First-principles data

## hydroxylated (101) surface of α-cristobalite SiO2, 4.9 OH nm⁻², all single silanols, reaction O-Hf(NEtMe)2(OH)* + H2O → O-Hf(NEtMe)(OH)2* + HNEtMe (co-reactant's ligand exchange; following O-H* + Hf(NEtMe)4 → O-Hf(NEtMe)3* + HNEtMe and then O-Hf(NEtMe)3* + H2O → O-Hf(NEtMe)2(OH)* + HNEtMe; the grafted Hf is bonded to one O and one OH of the surface), 1.63 nm² slab cell
HSE06-D3(BJ)//r2SCAN+rVV10 results
remark: not checked against measurements
E_ads of the unreacted molecule (negative = bound): -0.83 eV
ΔE_rxn from the separated reactants to the separated products: -0.30 eV
reaction energy for the lowest-energy site found, between separated reactants and separated products: -0.57 eV
reaction energy to the adsorbed product state, referenced to the separated reactants, before desorption: -0.98 eV
desorption energy of the gas-phase product: 0.68 eV

## dimerized silicon (100)-(2×1) with one Si–H bond per dimer atom, reaction Si-H* + AlMe2(OiPr) → Si-Me* + AlHMe(OiPr) (ligand's swap with surface hydrogen), periodic cell with a 1.18 nm² cross section
HSE06-D3(BJ)//r2SCAN+rVV10 results
remark: not checked against measurements
binding energy of the reactant to the surface (negative if bound): -0.68 eV
ΔE_rxn (separated reactants → separated products): -0.03 eV
ΔE_rxn from separated reactants to products still adsorbed on the surface: -0.46 eV
E_des of the gas-phase product: 0.43 eV